DD-PBE0 on HSE06 geometries run on alpha-gallium mononitride, cadmium-iron pair (Cd(Ga)–Fe(Ga)), charge -1, spin 5/2, about Cs symmetry, nucleus: Ga with 4 N at 1.94 to 1.95 Å, 3.17 Å from the atom with the most spin, mean of 2 alike, the higher in isotropic coupling's size of 2 such (remark: the isotropic part lacks core polarization) finished: isotropic hyperfine parameter a(⁶⁹Ga) = 7.04 MHz, dipolar hyperfine coupling T(⁶⁹Ga) (A∥ = A_iso + 2T) = 0.92 MHz